Crystal & Space group & Theory & Remark & Result \\
\hline
intermetallic Cu4Au5In & P4/mmm, #123 & DFT (r2SCAN) & - & volume-specific absorption cross-section σ_abs/V of a small sphere in H₂O (400–700 nm) 25 μm²/μm³; volume-specific absorption cross-section σ_abs/V of a small sphere in H₂O (700–1350 nm) 1.4 μm²/μm³ \\
intermetallic La6RuRhIn2 & R-3, #148 & DFT (r2SCAN) & - & λ_dip (reflectance) 430 nm; minimum reflectance of the dip 45 % \\
Tl2MgPu3O12 (thallium magnesium plutonium oxide) & P-1, #2 & r²SCAN+U & - & μ_0M_s 0.075 T \\
Ra3Ni2H12 (radium nickel hydride) & P-3m1, #164 & DFT (r2SCAN) & - & main component Vzz of the EFG tensor at Ni -0.19 ×10²¹ V/m²; EFG asymmetry (Ni) 0.00; absolute value of the nuclear quadrupole coupling constant of nickel 0.743 MHz; max. NQR freq. (Ni) 0.372 MHz \\
Ni5HfO4(BO3)2 & Pnma & r²SCAN+U & - & B/G 2.22; speed of sound (longitudinal) 6.82 km s⁻¹; shear-wave speed cs 3.62 km s⁻¹; average sound velocity 4.04 km s⁻¹; θ_Debye 563 K; minimum lattice thermal conductivity κ_min 1.7 W/(m·K) \\
Pd4AgS (palladium silver sulfide) & C2/c, #15 & DFT (r2SCAN) & - & worst-axis ρ0λ 17.1 ×10⁻¹⁶ Ω m² \\
C10H14MgN4O8 & P-1, #2 & r²SCAN+rVV10 & - & C24 -1.1 GPa; C25 -4.2 GPa; C26 -4.0 GPa; C34 -10.7 GPa; C35 -8.9 GPa; C36 4.6 GPa \\
SrCd2Br6 (strontium cadmium bromide) & C2/m, #12 & r²SCAN+rVV10 & - & mean atomic volume 34.2 Å³ per atom \\
intermetallic Mg2Ga3Al2 & P-1, #2 & DFT (r2SCAN) & - & C45 -0.1 GPa; C46 -0.7 GPa; C56 -0.2 GPa \\
BaNdSn2S6 (barium neodymium tin sulfide) & Pmc2_1, #26 & hybrid DFT (HSE06) & 4f levels left out & computed band gap 0.97 eV \\
La6FeAu2 & P21/c & DFT (r2SCAN) & - & nearest-neighbour La–Fe distance 2.61 angstrom; nearest-neighbour La–Au distance 3.11 angstrom \\
Ta2GaC (tantalum gallium carbide) & R-3m, #166 & DFT (r2SCAN) & - & mean atomic volume 14.4 Å³ per atom \\